## BaSrRh6Zn4 (P6/mmm)
PET-OMat-S (machine-learned potential) results
Voigt–Reuss–Hill shear modulus: 46.79 GPa
Young's modulus (Voigt–Reuss–Hill average): 122.6 GPa
single-crystal elastic constant C11: 161.4 GPa
single-crystal elastic constant C12: 83.14 GPa
single-crystal elastic constant C13: 71.37 GPa
single-crystal elastic constant C33: 197.1 GPa

## pyrochlore Lu<sub>2</sub>Ti<sub>2</sub>O<sub>7</sub> (Fd-3m, cubic)
OFR2 results
remark: doubtful: it includes the strain energy of another functional's geometry
heat of formation: -3.44 eV/atom

## Tl3SbAs2Te6 (C2/m)
PBEsol results
remark: doubtful: it relaxed to a cell whose proportions differ from the given one's by over 8%
atomic volume: 30.4 A^3/atom

## Ru2NiAg (Cmmm), Ir substituting for Ru, 1 in 18
r²SCAN results
unit-cell edge length a: 5.148 Å
length of lattice vector b: 8.076 Å
c: 2.637 Å
⟨d<sub>NN</sub>⟩ (dopant site, 12-fold coordination): 2.706 Å
atomic volume change ΔΩ/Ω<sub>0</sub>: 0.191 %